* NbVIr2 [P4/mmm]: r2SCAN sizes of spin moments (with spin-orbit coupling, V) 0.83 μB
* BiVO(PO4) [P-1]: r2SCAN+U sizes of spin moments (with spin-orbit coupling, V) 2.24 μB
* Li2YPaSe4 [P2/m]: r2SCAN sizes of spin moments (with spin-orbit coupling, Pa) 1.17 μB
* ZrCoRhSn [F-43m]: r2SCAN sizes of spin moments (with spin-orbit coupling, Co) 1.68 μB, sizes of spin moments (with spin-orbit coupling, Rh) 0.38 μB, net spin moment (with spin-orbit coupling) 2.00 μB per formula unit
* TlAc2OsO8 [P-1]: r2SCAN sizes of spin moments (with spin-orbit coupling, Os) 0.34 μB
* AuCrS2 [R-3m]: r2SCAN sizes of spin moments (with spin-orbit coupling, Cr) 2.74 μB
* CsGdTe3O8 [R-3]: r2SCAN sizes of spin moments (with spin-orbit coupling, Gd) 6.84 μB, net spin moment (with spin-orbit coupling) 6.97 μB per formula unit
* Ba3CoPu2O9 [P-3m1]: r2SCAN+U sizes of spin moments (with spin-orbit coupling, Co) 2.56 μB, sizes of spin moments (with spin-orbit coupling, Pu) 2.64 μB
* CmMoO4Cl [Pc]: r2SCAN sizes of spin moments (with spin-orbit coupling, Cm) 6.33 μB
* NaMnTeO6 [P-31c]: r2SCAN sizes of spin moments (with spin-orbit coupling, Mn) 1.98 μB, net spin moment (with spin-orbit coupling) 2.00 μB per formula unit
* LiEuSb [Pnma]: r2SCAN+rVV10 sizes of spin moments (with spin-orbit coupling, Eu) 6.85 μB, net spin moment (with spin-orbit coupling) 6.98 μB per formula unit
* Rb2Na2PaSe4 [C2/m]: r2SCAN+rVV10 sizes of spin moments (with spin-orbit coupling, Pa) 0.91 μB
* KPu(SO4)2 [P-1]: r2SCAN+U sizes of spin moments (with spin-orbit coupling, Pu) 4.37 μB, net spin moment (with spin-orbit coupling) 4.85 μB per formula unit
* Ce3NpO8 [R-3m]: r2SCAN sizes of spin moments (with spin-orbit coupling, Np) 2.44 μB, net spin moment (with spin-orbit coupling) 2.84 μB per formula unit
* Ca3Mn2WO9 [P21/c]: r2SCAN+U sizes of spin moments (with spin-orbit coupling, Mn) 3.37 μB, net spin moment (with spin-orbit coupling) 8.00 μB per formula unit
* Eu4PdPt3 [Pmm2]: r2SCAN sizes of spin moments (with spin-orbit coupling, Eu) 6.68 μB, net spin moment (with spin-orbit coupling) 27.52 μB per formula unit
* Hf5ZrFe6 [Cmmm]: r2SCAN sizes of spin moments (with spin-orbit coupling, Fe) 0.96 μB
* Sr8CuW3O18 [P-1]: r2SCAN+U sizes of spin moments (with spin-orbit coupling, Cu) 0.70 μB, net spin moment (with spin-orbit coupling) 1.00 μB per formula unit
* Hg3USe2Cl6 [C2/m]: r2SCAN+rVV10 sizes of spin moments (with spin-orbit coupling, U) 1.75 μB, net spin moment (with spin-orbit coupling) 1.88 μB per formula unit
* K3PbIrO6 [R-3c]: r2SCAN sizes of spin moments (with spin-orbit coupling, Ir) 0.81 μB
* Yb2GaAsO6 [C2/m]: r2SCAN sizes of spin moments (with spin-orbit coupling, Yb) 0.22 μB
* LiCdPuO5 [C2/c]: r2SCAN+U sizes of spin moments (with spin-orbit coupling, Pu) 1.00 μB
* Yb6NpO12 [R-3]: r2SCAN sizes of spin moments (with spin-orbit coupling, Yb) 0.84 μB, sizes of spin moments (with spin-orbit coupling, Np) 0.93 μB, net spin moment (with spin-orbit coupling) 4.57 μB per formula unit
* Cm2GeBr2 [P-3m1]: r2SCAN+rVV10 sizes of spin moments (with spin-orbit coupling, Cm) 6.64 μB
* RbBaPuCl6 [P-31c]: r2SCAN+rVV10 sizes of spin moments (with spin-orbit coupling, Pu) 4.55 μB, net spin moment (with spin-orbit coupling) 4.86 μB per formula unit
* Cs2YNpS4 [P2/m]: r2SCAN+rVV10 sizes of spin moments (with spin-orbit coupling, Np) 3.47 μB
* Tl2CrPuS4 [P2/m]: r2SCAN sizes of spin moments (with spin-orbit coupling, Cr) 3.02 μB, sizes of spin moments (with spin-orbit coupling, Pu) 4.39 μB, net spin moment (with spin-orbit coupling) 7.83 μB per formula unit
* Mn5AuCl12 [C2/m]: r2SCAN+U+rVV10 sizes of spin moments (with spin-orbit coupling, Mn) 4.48 μB, sizes of spin moments (with spin-orbit coupling, Au) 0.43 μB
* RaCrS3 [P6_3/mmc]: r2SCAN sizes of spin moments (with spin-orbit coupling, Cr) 2.24 μB
* UZrSe4 [C2/m]: r2SCAN+rVV10 sizes of spin moments (with spin-orbit coupling, U) 1.83 μB, net spin moment (with spin-orbit coupling) 1.91 μB per formula unit
* Gd3BiO4Cl4 [Amm2]: r2SCAN sizes of spin moments (with spin-orbit coupling, Gd) 6.83 μB, net spin moment (with spin-orbit coupling) 6.97 μB per formula unit
* LaCrUO6 [P-31c]: r2SCAN+U sizes of spin moments (with spin-orbit coupling, Cr) 2.40 μB